Computed values

the reaction CoH(PF3)4* → CoH(PF3)3* + PF3* on Co/Si-terminated CoSi(100) precovered with 2.6 PF3 per nm², 1.56 nm² cell; rev-vdW-DF2 (remark: an earlier saddle may be higher); cobalt-fluorine distance in the activated complex (bond being broken) 3.23 Å; rigid-slab imaginary frequency at the first-order saddle point, given as a positive number 49 cm⁻¹; net QTAIM charge on the adsorbate in the transition state -0.81 e; ZPE correction to the forward barrier -0.10 eV
the reaction HN(CH3)2* → N(CH3)2* + H* on Al/Cu-terminated θ-CuAl2(101); harmonic transition-state theory on RPBE//rev-vdW-DF2; log10 of the forward rate coefficient in s⁻¹ at 200 °C 3.4; log10 of the forward rate coefficient in s⁻¹ at 300 °C 5.1; log10 of the forward rate coefficient in s⁻¹ at 400 °C 6.4; log10 of the reverse rate coefficient in s⁻¹ per surface site at 300 °C, for unit coverages of the reacting species 4.0; common logarithm of the reaction probability per molecule striking the surface from the gas at 300 °C -8.2
C [Fd-3m], Mg on C's site next to O on C's site, charge +1, spin 3/2, about Cs symmetry, nucleus: C with 3 C at 1.47 to 1.51 Å and 1 Mg at 1.87 Å, 3.27 Å from the atom with the most spin, mean of 2 alike; r2SCAN on HSE06 geometries (remark: the ground state is unsure); spin-up minus spin-down electron count in the atom's Voronoi cell 0.434 electrons
interstitial La in amorphous Nb₂O₅, net charge +3, Fermi energy at midgap, cell average over ground-state sites; HSE06 on r2SCAN geometries (remark: not checked against measurements; a learned potential made the glass; the glass settled further in some cells); solution energy relative to a free lanthanum atom -13.16 eV
an As vacancy near the interface of HfO2 on GaAs(110), 0.9 Å into the GaAs from interface 1, the upper (110) face of GaAs against HfO2, at a site bonded to 3 Ga + 1 Hf; TASK (remark: one site in one model; includes a wider rearrangement of the stack; not converged with the cell's size; the same calculation in HSE06 missed its lab check); effective correlation energy U_eff at charge state +2 -0.93 eV; effective correlation energy U_eff at charge state +1 1.57 eV; effective correlation energy U_eff at charge state 0 -0.09 eV
the gas-phase ligand exchange Co(CH2CHCH2)(CO)3 + AlI3 → CoI(CO)3 + Al(CH2CHCH2)I2; r2SCAN-D4//ωB97X-D3(BJ) (remark: not checked against measurements); H(TS) − ΣH(isolated starting reactants) at 298 K for step 1 of 2 on the singlet path 32.6 kJ mol⁻¹
neutral aqueous hydrolysis of the Si–O linkage in a Si(OH)₃-OSi(NH₂)₃ cluster representing silicon oxynitride, extra explicit H2O: 3, medium: pure water, mechanism: associative; ωB97M-V/SMD//B3LYP-D4 (remark: this method missed its lab check); gas-phase electronic energy component of the Gibbs free energy of activation at 25 °C 23.8 kJ mol⁻¹; contribution of implicit solvation to the free energy of activation at 25 °C -7.1 kJ mol⁻¹; ZPE correction to the activation free energy at 25 °C 8.2 kJ mol⁻¹; thermal enthalpy contribution to ΔG‡ at 25 °C -6.9 kJ mol⁻¹; entropic contribution (−TΔS‡) to the Gibbs free energy of activation at 25 °C 59.1 kJ mol⁻¹
reaction H₂O* + I* → HI* + OH* on Ni/Si-terminated NiSi(010) (axes b < a < c); optB88-vdW//rev-vdW-DF2 (remark: the same calculation in rev-vdW-DF2 missed its lab check); energy barrier measured from the isolated adsorbed reactants 0.80 eV
oxygen interstitial close to the amorphous ZrO₂/amorphous Al₂O₃ interface, position 5.3 Å into a-ZrO₂ from interface 1, 3 Zr nearest neighbours at charge +2, 3 Zr nearest neighbours at charge -2, E_F at the top of the a-ZrO₂ valence band, chemical potential set by O₂ molecules; HISS (remark: one site in one model; not checked against measurements); formation energy, charge state 0 0.11 eV
the gas-phase dissociative electron attachment e⁻ + InCl(NMe3) → In(NMe3)⁻ (as loosely held pieces) + Cl; B2GP-PLYP-D3(BJ)//ωB97X-D3(BJ) (remark: not checked against measurements; another form is lower in this method); thermodynamic energy threshold E_thr at 0 K 4.67 eV
SiHI2 adsorbed on Si-terminated TaSi2(10-12) precovered with 6.5 I per nm², 1.53 nm² cell; rev-vdW-DF2 (remark: this method missed its lab check on clean surfaces; the surface itself rearranges; the layer rearranges into a higher form than its reference, and a lower one may exist; an adsorbed state may be short-lived; the search may have missed a lower arrangement of the layer); ΔΔE_ads vs. clean surface (positive = weaker binding) 1.60 eV
clean Ru(0001) surface after uptake of 11.9 I atoms/nm², 0.76 nm² surface cell; r2SCAN+rVV10 (remark: a rebuilt layer, which a real surface needn't reach; this method missed its lab check on level shifts); electron work function 5.73 eV; Δφ vs. the unmodified surface 0.65 eV
cassiterite (stannic oxide), tantalum–gallium complex (Ta_Sn–Ga_Sn), charge +1, spin 1/2, about Cs symmetry, nucleus: Ta with 6 O at 1.90 to 2.06 Å, part of the defect, 4.83 Å from the atom with the most spin; r2SCAN on HSE06 geometries; spin-up minus spin-down electron count in the atom's Voronoi cell -0.001 electrons
chlorine in-diffusion at the Mo/Si-terminated tetragonal MoSi₂(110) surface, θ = 1.9 Cl atoms nm⁻², penetration from the preferred surface site to the preferred site 2.15–4.3 Å deep; RPBE + harmonic transition-state theory on rescaled rev-vdW-DF2 geometries and vibrations (remark: not checked against measurements; a lower route may have been missed; the saddle leads to a state with a displaced host atom); base-10 logarithm of the rate constant in s⁻¹ at 200 °C -92.9; base-10 logarithm of the rate constant in s⁻¹ at 300 °C -74.7; base-10 logarithm of the rate constant in s⁻¹ at 400 °C -61.9
InGaZnO4 [P2/m], N on O's site next to interstitial H, with its cations ordered, on the O site with 2 Ga + 2 Zn neighbours at a mean 2.03 Å, net spin 1 μB at charge +1 and 0 μB at charge 0, in a metastable form at charge 0; HSE06 + one-dimensional multiphonon theory (remark: one charge is never the lowest (negative U); the pair isn't bound at some charges; depends on where the coupling is taken; such values missed their lab check badly, and real capture can be far faster); electron capture cross section by direct multiphonon emission at 300 K for the defect in charge state +1 1.3e-14 cm²; electron capture cross section by direct multiphonon emission at 150 K for the defect in charge state +1 2.1e-14 cm²; electron capture cross section by direct multiphonon emission at 450 K for the defect in charge state +1 9.6e-15 cm²; direct multiphonon rate coefficient for electron capture at T = 300 K into the defect with initial charge q = +1 3e-07 cm³/s; local Arrhenius activation energy of the electron-capture cross-section σ_n at about 300 K, trap charge +1 before capture -0.02 eV
O dangling bond (backed by two Hf) near the interface of amorphous HfO₂ on monolayer WS₂, in the amorphous HfO₂, 1.2 Å away from interface 2; TASK (remark: one site in one model; one charge is only metastable; the defect moves or rebonds away from this site; the same calculation in HSE06 missed its lab check); CTL (+1/-1) referenced to the VBM of single-layer WS₂ -0.10 eV
gas-phase reaction SiBrI₃ + HI → SiI₄ + HBr; transition-state theory with Eckart tunneling on r2SCAN-D4//ωB97X-D3(BJ) (remark: the same calculation in ωB97M-V missed its lab check on rates); log₁₀[k_∞(100 °C)/(cm³ molec⁻¹ s⁻¹)] -35.7; log₁₀[k_∞(200 °C)/(cm³ molec⁻¹ s⁻¹)] -30.9; log₁₀[k_∞(300 °C)/(cm³ molec⁻¹ s⁻¹)] -27.8; log₁₀[k_∞(400 °C)/(cm³ molec⁻¹ s⁻¹)] -25.6
amorphous indium-zinc oxide (1:3 In:Zn), In atom (bonded to 6 O; 3.87 Å from the defect) at interstitial H (charge -1; as a hydroxyl; nearest metals Zn at 2.5 Å, Zn at 2.6 Å, Zn at 2.7 Å, Zn at 2.7 Å and Zn at 2.8 Å); HSE06 on r2SCAN geometries (remark: such values missed their lab check, which had only other elements; a learned potential made the glass; it may ionize in a larger cell; metals trap two of the electrons, and in HSE06 such forms are almost never as stable as charge +1; includes a lasting rearrangement of the glass); C_Q (e²qQ/h) of ¹¹⁵In 142 MHz
adsorbate-free Al(111) surface, ordered monolayer of the carboxylic acid C13H23F3O2 (R-COOH → RCOO* + ½ H2, R = 12,12,12-trifluorododecyl); BEEF-vdW on rev-vdW-DF2 geometries (remark: not checked against measurements; a thicker slab binds a little more weakly; a small difference, which magnifies errors); differential reaction energy per molecule from 3.63 to 4.15 molecules/nm² (negative = favorable) -1.9 eV; differential reaction energy per molecule from 4.15 to 4.84 molecules/nm² (negative = favorable) -1.4 eV
monoclinic ZrO2 [P21/c], Cl on O's site next to N on O's site, charge +3, spin 1/2, on the O site with 3 Zr at a mean 2.09 Å and the O site with 3 Zr at a mean 2.09 Å, about C1 symmetry, nucleus: Zr with 6 O at 2.07 to 2.34 Å and 1 N at 2.26 Å, 2.26 Å from the atom with the most spin; r2SCAN on HSE06 geometries (remark: the isotropic part is numerically unsure by about 3 MHz; the isotropic part lacks core polarization; in a test radical the isotropic part was over 25% off the all-electron value); isotropic ⁹¹Zr HFCC 7.58 MHz
the product complex of the gas-phase ligand exchange NiCl2 + SiH2I2 → NiClI + SiH2ClI, triplet; ωB97X-D3(BJ); nickel–chlorine distance for the bond that the reaction cleaves 4.42 Å; Mayer bond order of the Ni–Cl bond broken in the reaction 0.00; silicon–iodine distance for the bond that the reaction cleaves 5.90 Å; Mayer bond order of the Si–I bond broken in the reaction 0.00; Ni-I bond distance (bond that forms during the reaction) 2.42 Å; bond order (Mayer) of the Ni–I bond formed on going from reactants to products 1.14
Ge(110):H with one H on every top-layer Ge atom, after uptake of 4.4 HCl per nm², 1.36 nm² surface cell; r2SCAN+rVV10 (remark: a rebuilt layer, which a real surface needn't reach); q_H from Bader charge analysis, averaged over added H with 1 Ge in the first coordination shell -0.29 e; mean length of the H-Ge bonds formed by added H with Ge coordination number 1 1.531 Å
rutile germanium oxide [P4₂/mnm, no. 136], gold atom occupying a germanium lattice site (Au_Ge), 0 charge state, S = 1/2, approximate C2h symmetry; DFT-HSE06; spin population summed over all Au atoms 0.44 electrons; spin population summed over all Ge atoms 0.01 electrons; spin population summed over all O atoms 0.55 electrons
isolated Os atom adsorbed on the clean α-Al₂O₃(0001) surface; HSE06//r2SCAN+rVV10 (remark: the same calculation in r2SCAN+rVV10 missed its lab check on barriers); E_a for hopping along the fast-diffusion direction 0.368 eV